DFT results

| Compound | Space group | System | Functional | Result |
|---|---|---|---|---|
| BeZn3Te4 | I-42m | - | MACE-MPA-0 (machine-learned potential) | energy of formation -0.46 eV/atom |
| orthorhombic lanthanum monogermanide | #62 | on the lattice of ZrGe | DFT-r2SCAN | mean distance to the nearest neighbour 2.591 Å; mean distance from the La site to its 7 nearest neighbours 2.870 Å |
| Ba4Y3LuO10 | Cm | - | DFT-PBEsol | volume 17.9 Å³/atom |
| CGeSi8 | R3m | - | DFT-HSE06 | density of states within about 0.2 eV of the Fermi level 0.021 states/eV per atom |